surface reaction H₂O_ads → OH_ads + H_ads on Ti₅Si₃(0001), Si/Ti termination | r2SCAN+rVV10//rev-vdW-DF2 (remark: not checked against measurements; run without spin, with rev-vdW-DF2's change with spin added; the program warned about an electronic state) | reaction energy with each species adsorbed separately: -2.92 eV
P4mm PbZr₀.₅Ti₀.₅O₃(001) slab between two SrO-terminated SrVO₃(001) electrodes held at the same potential, t = 17 cation planes, (Zr,Ti)O₂ at both ends, ordered alloy, cubic perovskite SrVO₃ electrode adopting the film lattice, abrupt interfaces, monodomain | r2SCAN+rVV10 (remark: not checked against measurements) | perpendicular strain ε_⊥ at the centre of the film, measured from bulk with the same in-plane lattice: -1.4 % | bulk ⟨Δz⟩ (mean out-of-plane polar cation–anion offset): 0.42 Å
α-cristobalite SiO2(101) with 4.9 single silanols per nm², band of the O-H stretch of hydrogen-bonded OH bonded to Si (one mode per cell) at the reacting site after the step Zr-O-H* + HfCl4 → Zr-O-HfCl3* + HCl (earlier: ZrCl4 binds at O-H and loses Cl as HCl, then H2O replaces the grafted group's Cl with OH, releasing HCl (three times)), 1.6 nm² cell | PBEsol (remark: such values missed their lab check in r2SCAN+rVV10; the product may have lower forms) | harmonic frequency: 3300 cm^-1
ZnGaInO₄ [No. 10], nearest-neighbor Oᵢ–Oᵢ pair, ordered cation arrangement, net magnetization 0 μB (q = +2), 1 μB (q = +1), local-minimum rather than ground-state structure for q = +2 | HISS (remark: one charge is never the lowest (negative U); the pair isn't bound at some charges) | generalised configuration coordinate offset ΔQ between the +2 and +1 charge states: 7.78 amu^½ Å | maximum ionic displacement between the +2 and +1 charge states: 0.96 Å
amorphous In-Ga-Zn-O (In:Ga:Zn = 4:2:3), O atom (bonded to 2 In, 1 Ga and 1 Zn; 3.65 Å from the defect) at an O vacancy holding one H (charge -1; as H on metal; the missing O was bonded to 1 In, 1 Ga and 2 Zn; nearest metals Zn at 1.6 Å, Ga at 1.7 Å, Zn at 2.0 Å, In at 2.6 Å and Zn at 3.2 Å) | r2SCAN (remark: not checked against measurements; a learned potential made the glass; it may ionize in a larger cell; metals trap two of the electrons, and in HSE06 such forms are almost never as stable as charge +1; without the cell's charged background, about 0.2 eV higher per unit of positive charge; with the core hole its sign may differ) | ΔE_B(O 1s, initial state) with respect to the pristine-film O average: 0.44 eV | initial-state chemical shift of the O 1s XPS binding energy from the same atom's defect-free value: -0.13 eV
GaP [No. 216], In substituting for Ga at an undissociated screw dislocation, Burgers vector 1/2⟨110⟩, line along ⟨110⟩, core structure: glide set, reconstructed with a double period, one defect per 15.4 Å of line | HSE06 on r2SCAN geometries (remark: the same calculation in r2SCAN missed its lab check in Si) | defect–dislocation binding energy for q = 0, positive for attraction: 0.31 eV
monoclinic ZrO2 [P21/c], Cu on Zr's site, net spin 2 μB at charge +1 and 1 μB at charge 0 | HISS (remark: the same atoms are lower as another defect; the host itself traps this carrier about as well; this method missed its lab check) | charge-state transition level (0/+1) referenced to the VBM: 1.02 eV | charge-state transition level (0/+1) under the CBM: 5.11 eV
amorphous GaZnO_x (Ga/Zn = 2/1), O atom (of a hydroxyl; neighbours Ga at 1.85 Å (which has 4 O), Ga at 2.09 Å (5 O); H at 0.987 Å; 0.99 Å from the defect) at interstitial H (charge +1; as a hydroxyl; nearest metals Ga at 2.3 Å, Ga at 2.4 Å, Ga at 2.6 Å, Zn at 2.6 Å and Zn at 3.0 Å) | r2SCAN with a full core hole (remark: such values missed their lab check; a learned potential made the glass) | defect-induced shift of the same atom's O K-edge onset: 1.10 eV | O K-edge XANES centroid shift (same atom, with defect minus without): 0.38 eV
NiCl₂ surface species on a Ni₂Al₃(101̄1) slab with aluminum termination | rev-vdW-DF2 | closest Ni(ads)–Al(surf) contact: 2.36 Å | closest Cl(ads)–Al(surf) contact: 2.31 Å | length of the longest Ni-Cl bond within the adsorbed species: 2.36 Å
SiF₃ adsorbed on Si-terminated PtSi(011) (axes b < a < c) carrying 10.1 preadsorbed Si per nm², lateral cell area: 1.58 nm² | RPBE//rev-vdW-DF2 (remark: the same calculation in rev-vdW-DF2 missed its lab check on clean surfaces) | formation energy relative to HF(g), SiH₄(g) and H₂(g): -3.68 eV | shift in adsorption energy vs. the clean surface (positive if weaker): 0.28 eV
lone Au adatom on stepped Mg(0001) at the B step (triangular microfacet) | PBEsol (remark: the adatom is metastable, as it's lower once it enters or rearranges the surface) | step-foot site energy referenced to the terrace: -0.850 eV
V2AlC [P63/mmc], Na migration by the interstitial mechanism | PBEsol on r2SCAN geometries (remark: not checked against measurements) | activation energy for migration within the (001) plane: 0.14 eV | E_m (3D), upper bound: 5.87 eV | solution energy at the highest saddle point, relative to bulk Na: 6.44 eV
hydroxylated α-Al₂O₃(0001) (15.3 bridging OH/nm²), band of the Ru-C stretch of C bonded to O and Ru (mixed with the skeletal bend at C bonded to O and Ru; skeletal bend at Ru bonded to six C and O; one mode per cell) at the reacting site after the step Ru(chd)(CO)3 → Ru(chd)(CO)2* + CO (chd = 1,3-cyclohexadiene), A_cell = 1.4 nm² | r2SCAN+rVV10 (remark: such values missed their lab check in r2SCAN+rVV10; the product may have lower forms) | harmonic frequency: 511 cm^-1 | harmonic wavenumber with deuterium substituted for hydrogen: 493 cm^-1
beta-Ga₂O₃ [No. 12], nearest-neighbor Li_Ga–Zn_Ga pair, global-minimum configuration found for each charge state | HSE06 (remark: the supercell may bias an open shell's anisotropy; not checked against measurements) | hydrostatic strain-induced shift in formation energy for charge state q = 0 at ΔV/V = -1.5%: 136 meV | hydrostatic strain-induced shift in formation energy for charge state q = 0 at ΔV/V = +1.5%: -142 meV | E_form(ε_biax = -2%) − E_form(ε_biax = 0), (001) plane, q = 0: 472 meV | E_form(ε_biax = +2%) − E_form(ε_biax = 0), (001) plane, q = 0: -536 meV | change in defect formation energy at -1% strain under uniaxial stress along [100], charge state 0: 159 meV | change in defect formation energy at +1% strain under uniaxial stress along [100], charge state 0: -158 meV
AlN(101̄0), outermost Al atoms each bonded to one NH₂, outermost N atoms each bonded to one H, reaction N-H* + SiCl4 → N-SiCl3* + HCl (first ligand exchange), lateral cell area of 0.93 nm² | transition-state theory on ωB97M-V//r2SCAN+rVV10 (remark: r2SCAN+rVV10 missed its lab check on barriers; the products lie above the transition state; the saddle may be that of another motion) | base-10 logarithm of the rate constant (s⁻¹) at 400 °C, with the adsorbed state as the initial state: 8.3
amorphous In-Ga-Zn-O (In:Ga:Zn = 3:2:1), O atom (bonded to 3 In and 1 Ga at 1.87 to 2.30 Å), non-defective cell, melt-quench realization 4 | r2SCAN with semicore states (remark: such values missed their lab check; a learned potential made the glass) | ¹⁷O QCC (C_Q): 2.62 MHz